| Formula | Case | Functional | Remark | Result |
|---|---|---|---|---|
| reaction Co(CH3CH(CH3)NCHCNCH(CH3)CH3)* → Co* + CH3CH(CH3)NCHCNCH(CH3)CH3* on Co/Si-terminated CoSi(100) precovered with 12.8 Si per nm² | slab area 1.56 × 10⁻¹⁴ cm² per cell | harmonic transition-state theory on optB88-vdW//rev-vdW-DF2 | the same calculation in rev-vdW-DF2 missed its lab check on clean surfaces' barriers; the surface itself rearranges; the path may rise further; only an estimate, as no saddle converged | log₁₀ of the forward rate constant kf (s⁻¹) at 200 °C -0.6; log₁₀ of the forward rate constant kf (s⁻¹) at 300 °C 1.6; log₁₀ of the forward rate constant kf (s⁻¹) at 400 °C 3.1 |
| elementary step Co(CO)2(NO)* → Co(CO)2* + NO* on CoSi2(110) with mixed Co/Si termination | - | harmonic transition-state theory on RPBE//rev-vdW-DF2 | - | log₁₀ of the forward rate constant kf (s⁻¹) at 200 °C 11.7; log₁₀ of the forward rate constant kf (s⁻¹) at 300 °C 12.1; log₁₀ of the forward rate constant kf (s⁻¹) at 400 °C 12.4 |
| reaction SiH3CH3* → CH3* + SiH3* on Si-terminated tetragonal MoSi2(112) precovered with 1.8 C6H6 per nm² | slab area 1.65 × 10⁻¹⁴ cm² per cell | harmonic transition-state theory on optB88-vdW//rev-vdW-DF2 | the same calculation in rev-vdW-DF2 missed its lab check on clean surfaces' barriers | log₁₀ of the forward rate constant kf (s⁻¹) at 200 °C -7.5; log₁₀ of the forward rate constant kf (s⁻¹) at 300 °C -4.3; log₁₀ of the forward rate constant kf (s⁻¹) at 400 °C -2.1; log10 of the reactive sticking probability at 300 °C, assuming no blocking by the layer -14.8 |
| reaction Ti(N(CH3)2)2Cl* → Ti(N(CH3)2)Cl* + N(CH3)2* on Si/Ti-terminated C54-TiSi2(131) (axes a < b < c) | - | harmonic transition-state theory on rev-vdW-DF2 | this method missed its lab check on barriers | log₁₀ of the forward rate constant kf (s⁻¹) at 200 °C 2.0; log₁₀ of the forward rate constant kf (s⁻¹) at 300 °C 4.0; log₁₀ of the forward rate constant kf (s⁻¹) at 400 °C 5.4; log10 kb (s⁻¹ per site, unit coverages) at 300 °C 2.7 |
| the reaction Al(CH3)3* → Al(CH3)2* + CH3* on Al-terminated γ-TiAl(110) precovered with 17.5 F per nm² | 1.37 nm² cell | harmonic transition-state theory on r²SCAN+rVV10//rev-vdW-DF2 | the same calculation in rev-vdW-DF2 missed its lab check on clean surfaces' barriers; the surface itself rearranges; an adsorbed state may be short-lived; the layer has a lower arrangement that the search missed; the barrier may be too high, as the path starts above the reactants' lowest state; the search may have missed a lower arrangement of the layer; may include a further rebuilding of the surface; the slab's lower magnetic state isn't used | log₁₀ of the forward rate constant kf (s⁻¹) at 200 °C 5.4; log₁₀ of the forward rate constant kf (s⁻¹) at 300 °C 6.6; log₁₀ of the forward rate constant kf (s⁻¹) at 400 °C 7.4 |
| reaction HI* + O* → OH* + I* on Sc/Si-terminated ScSi(010) (axes c < a < b) | - | harmonic transition-state theory on rev-vdW-DF2 | this method missed its lab check on barriers | log10 of the forward rate coefficient in s⁻¹ per surface site at 200 °C, for unit coverages of the reactants 12.4; log10 of the forward rate coefficient in s⁻¹ per surface site at 300 °C, for unit coverages of the reactants 12.4; log10 of the forward rate coefficient in s⁻¹ per surface site at 400 °C, for unit coverages of the reactants 12.3; log10 kb (s⁻¹ per site, unit coverages) at 300 °C -6.2 |
| Al(CH3)3(a) → Al(CH3)2(a) + CH3(a) on fluorine-precovered ruthenium (0001) at 11.8 F nm⁻² | slab area 1.02 × 10⁻¹⁴ cm² per cell | harmonic transition-state theory on rev-vdW-DF2 | this method missed its lab check on clean surfaces' barriers; it may split as it lands; no saddle, as the path falls straight to the products; may be too fast, as any rise to the separated fragments isn't counted | log₁₀ of the forward rate constant kf (s⁻¹) at 200 °C 13.0; log₁₀ of the forward rate constant kf (s⁻¹) at 300 °C 13.1; log₁₀ of the forward rate constant kf (s⁻¹) at 400 °C 13.1 |
| reaction AlH3(N(CH3)3)* → AlH2(N(CH3)3)* + H* on Rh(111) precovered with 1.3 hfac per nm² | 1.57 nm² cell, hfac: hexafluoroacetylacetonate | harmonic transition-state theory on optB88-vdW//rev-vdW-DF2 | the same calculation in rev-vdW-DF2 missed its lab check on clean surfaces' barriers; it may split as it lands; may be too fast, as any rise to the separated fragments isn't counted | log₁₀ of the forward rate constant kf (s⁻¹) at 200 °C 12.7; log₁₀ of the forward rate constant kf (s⁻¹) at 300 °C 12.8; log₁₀ of the forward rate constant kf (s⁻¹) at 400 °C 12.9 |
| the reaction Ni(CH2CHCH)* → Ni* + CH2CHCH* on Ni-terminated δ-Ni2Si(100) (axes b < a < c) precovered with 8.6 SiCl per nm² | 1.05 nm² cell | harmonic transition-state theory on optB88-vdW//rev-vdW-DF2 | the same calculation in rev-vdW-DF2 missed its lab check on clean surfaces' barriers; the layer rearranges into a higher form than its reference, and a lower one may exist; the layer has a lower arrangement that the search missed; the barrier may be far too high, as the path may not begin at the reactant's lowest pose; the saddle has no imaginary mode on a rigid slab | log₁₀ of the forward rate constant kf (s⁻¹) at 200 °C -13.4; log₁₀ of the forward rate constant kf (s⁻¹) at 300 °C -8.8; log₁₀ of the forward rate constant kf (s⁻¹) at 400 °C -5.6 |
| reaction ZrCpCl2* → ZrCl2* + (Cp)* on Al-terminated D023-ZrAl3(110) | - | harmonic transition-state theory on rev-vdW-DF2 | this method missed its lab check on barriers; only an estimate, as no saddle converged | log₁₀ of the forward rate constant kf (s⁻¹) at 200 °C -3.1; log₁₀ of the forward rate constant kf (s⁻¹) at 300 °C -0.1; log₁₀ of the forward rate constant kf (s⁻¹) at 400 °C 2.0; log10 kb (s⁻¹ per site, unit coverages) at 300 °C 5.5 |
| reaction Ni(CH3CH(CH3)NC(CH3)NC(CH3)CH3)(iPr-amd)* → Ni(iPr-amd)* + CH3CH(CH3)NC(CH3)NC(CH3)CH3* on Al-terminated Ni2Al3(10-11) | iPr-amd: N,N'-diisopropylacetamidinate | harmonic transition-state theory on r²SCAN+rVV10//rev-vdW-DF2 | the same calculation in rev-vdW-DF2 missed its lab check on barriers; the saddle has no imaginary mode on a rigid slab | log₁₀ of the forward rate constant kf (s⁻¹) at 200 °C 7.0; log₁₀ of the forward rate constant kf (s⁻¹) at 300 °C 8.0; log₁₀ of the forward rate constant kf (s⁻¹) at 400 °C 8.7; log10 kb (s⁻¹ per site, unit coverages) at 300 °C -4.7 |
| Cu(dmap)2* → Cu(CH3N(CH3)CH2CH(CH2)O)(dmap)* + H*, θ-CuAl2(001) (Al-terminated), 2.7 C2H5 nm⁻² precoverage | 1.83 nm² cell, dmap: 1-dimethylamino-2-propoxide | harmonic transition-state theory on r²SCAN+rVV10//rev-vdW-DF2 | the same calculation in rev-vdW-DF2 missed its lab check on clean surfaces' barriers; the surface itself rearranges; an adsorbed state may be short-lived; may be too fast, as any rise to the separated fragments isn't counted | log₁₀ of the forward rate constant kf (s⁻¹) at 200 °C -1.8; log₁₀ of the forward rate constant kf (s⁻¹) at 300 °C 0.8; log₁₀ of the forward rate constant kf (s⁻¹) at 400 °C 2.6 |
| the reaction tmm* → CH2C(CH)CH2* + H* on Al-terminated NiAl(100) | tmm: trimethylenemethane | harmonic transition-state theory on rev-vdW-DF2 | this method missed its lab check on barriers | log₁₀ of the forward rate constant kf (s⁻¹) at 200 °C -1.3; log₁₀ of the forward rate constant kf (s⁻¹) at 300 °C 1.2; log₁₀ of the forward rate constant kf (s⁻¹) at 400 °C 3.0; log10 kb (s⁻¹ per site, unit coverages) at 300 °C -1.3 |
| chd* → cyclo[CH2CHCHCHCHCH]* + H* over molybdenum (110) precovered with 5.3 bromine atoms per nm² | 1.12 nm² cell, chd: 1,3-cyclohexadiene | harmonic transition-state theory on r²SCAN+rVV10//rev-vdW-DF2 | the same calculation in rev-vdW-DF2 missed its lab check on clean surfaces' barriers; the layer rearranges into a higher form than its reference, and a lower one may exist; may be too fast, as any rise to the separated fragments isn't counted | log₁₀ of the forward rate constant kf (s⁻¹) at 200 °C 11.6; log₁₀ of the forward rate constant kf (s⁻¹) at 300 °C 11.9; log₁₀ of the forward rate constant kf (s⁻¹) at 400 °C 12.1 |
| reaction Al(C2H5)3* → Al(C2H5)2* + C2H5* on the Al/Sc termination of Al3Sc(111) precovered by Br at 6.9 per nm² | slab area 1.16 × 10⁻¹⁴ cm² per cell | harmonic transition-state theory on optB88-vdW//rev-vdW-DF2 | the same calculation in rev-vdW-DF2 missed its lab check on clean surfaces' barriers; may be too fast, as any rise to the separated fragments isn't counted | log₁₀ of the forward rate constant kf (s⁻¹) at 200 °C 1.0; log₁₀ of the forward rate constant kf (s⁻¹) at 300 °C 3.0; log₁₀ of the forward rate constant kf (s⁻¹) at 400 °C 4.4; log10 of the reactive sticking probability at 300 °C, assuming no blocking by the layer -8.1 |
| elementary step SiCl3CH3* → CH3* + SiCl3* on Ti5Si3(0001) with mixed Si/Ti termination | - | harmonic transition-state theory on optB88-vdW//rev-vdW-DF2 | the same calculation in rev-vdW-DF2 missed its lab check on barriers; the program warned about an electronic state; only an estimate, as no saddle converged | log₁₀ of the forward rate constant kf (s⁻¹) at 200 °C 11.0; log₁₀ of the forward rate constant kf (s⁻¹) at 300 °C 11.4; log₁₀ of the forward rate constant kf (s⁻¹) at 400 °C 11.7; log10 kb (s⁻¹ per site, unit coverages) at 300 °C -8.3; log10 of the reaction probability per gas-surface collision at 300 °C 0.0 |
| elementary step AlCl3F* → AlCl3* + F* at the Al/Ru-terminated (110) surface of RuAl | - | harmonic transition-state theory on rev-vdW-DF2 | this method missed its lab check on barriers; DFT didn't follow the whole path | log₁₀ of the forward rate constant kf (s⁻¹) at 200 °C 5.1; log₁₀ of the forward rate constant kf (s⁻¹) at 300 °C 6.4; log₁₀ of the forward rate constant kf (s⁻¹) at 400 °C 7.4; log10 kb (s⁻¹ per site, unit coverages) at 300 °C 7.8 |
| the reaction Si3H8* → SiH3SiH2SiH2* + H* on Ni/Si-terminated NiSi(111) precovered with 0.6 iPr-dad per nm² | 1.54 nm² cell, iPr-dad: 1,4-diisopropyl-1,4-diazabutadiene | harmonic transition-state theory on RPBE//rev-vdW-DF2 | an adsorbed state may be short-lived; getting through the layer probably has a higher barrier; no saddle, as the path falls straight to the products; the reactant is unbound in this method, so this means little | log₁₀ of the forward rate constant kf (s⁻¹) at 200 °C 10.3; log₁₀ of the forward rate constant kf (s⁻¹) at 300 °C 10.5; log₁₀ of the forward rate constant kf (s⁻¹) at 400 °C 10.6 |
| the reaction Ir(acac)3* → Ir(CH3C(O)CC(CH3)O)(acac)2* + H* on Ir(111) precovered with 15.5 Zn per nm² | 1.61 nm² cell, acac: acetylacetonate | harmonic transition-state theory on RPBE//rev-vdW-DF2 | the barrier may be too high, as the path starts above the reactants' lowest state; may be too fast, as any rise to the separated fragments isn't counted; the reactant is unbound in this method, so this means little | log₁₀ of the forward rate constant kf (s⁻¹) at 200 °C -36.2; log₁₀ of the forward rate constant kf (s⁻¹) at 300 °C -28.0; log₁₀ of the forward rate constant kf (s⁻¹) at 400 °C -22.2 |
| the reaction Hf(N(CH3)2)(NH2)(Cp)* → Hf(N(CH3)2)(Cp)* + NH2* on Hf/N-terminated HfN(100) | - | harmonic transition-state theory on optB88-vdW//rev-vdW-DF2 | the same calculation in rev-vdW-DF2 missed its lab check on barriers | log₁₀ of the forward rate constant kf (s⁻¹) at 200 °C 2.1; log₁₀ of the forward rate constant kf (s⁻¹) at 300 °C 4.1; log₁₀ of the forward rate constant kf (s⁻¹) at 400 °C 5.5; log10 kb (s⁻¹ per site, unit coverages) at 300 °C 8.0 |
| reaction cyclo[CH2CH2CH2CHCH]* → cyclo[CH2CH2CHCHCH]* + H* on Mo/N-terminated β-Mo2N(001) | - | harmonic transition-state theory on RPBE//rev-vdW-DF2 | - | log₁₀ of the forward rate constant kf (s⁻¹) at 200 °C 7.6; log₁₀ of the forward rate constant kf (s⁻¹) at 300 °C 8.5; log₁₀ of the forward rate constant kf (s⁻¹) at 400 °C 9.1; log10 kb (s⁻¹ per site, unit coverages) at 300 °C 6.5; log10 of the reaction probability per gas-surface collision at 300 °C -7.6 |
| surface reaction Co(Me-amd)* + O* -> Co* + CH3NC(CH3)(O)NCH3* on cobalt (0001) | Me-amd: N,N'-dimethylacetamidinate | harmonic transition-state theory on RPBE//rev-vdW-DF2 | - | log10 of the forward rate coefficient in s⁻¹ per surface site at 200 °C, for unit coverages of the reactants -8.4; log10 of the forward rate coefficient in s⁻¹ per surface site at 300 °C, for unit coverages of the reactants -4.8; log10 of the forward rate coefficient in s⁻¹ per surface site at 400 °C, for unit coverages of the reactants -2.2; log10 kb (s⁻¹ per site, unit coverages) at 300 °C 8.9 |
| AlH2I* → AlH2* + I* on η2-CuAl(001) (Al/Cu-terminated, axis convention b < c < a) | - | harmonic transition-state theory on RPBE//rev-vdW-DF2 | - | log₁₀ of the forward rate constant kf (s⁻¹) at 200 °C 9.0; log₁₀ of the forward rate constant kf (s⁻¹) at 300 °C 9.5; log₁₀ of the forward rate constant kf (s⁻¹) at 400 °C 9.9; log10 kb (s⁻¹ per site, unit coverages) at 300 °C 9.9; log10 of the reaction probability per gas-surface collision at 300 °C 0.0 |
| reaction Si2H6* → 2 SiH3* on Si-terminated tetragonal WSi2(112) precovered with 4.0 N(CH3)2 per nm² | slab area 1.24 × 10⁻¹⁴ cm² per cell | harmonic transition-state theory on optB88-vdW//rev-vdW-DF2 | the same calculation in rev-vdW-DF2 missed its lab check on clean surfaces' barriers; DFT didn't follow the whole path | log₁₀ of the forward rate constant kf (s⁻¹) at 200 °C -3.7; log₁₀ of the forward rate constant kf (s⁻¹) at 300 °C -1.2; log₁₀ of the forward rate constant kf (s⁻¹) at 400 °C 0.5; log10 kb (s⁻¹ per site, unit coverages) at 300 °C -4.7; log10 of the reactive sticking probability at 300 °C, assuming no blocking by the layer -12.8 |